Simulation summary

CoCu2 in P2/m, (110) surface, 8.5 Å film / DFT (PBEsol) / near-Fermi-level density of states (DOS, window half-width ≈ 0.2 eV): 0.987 states/eV per atom / DOS spin polarization near EF: -68.68 % / maximum site-projected spin moment: 1.729 μ_B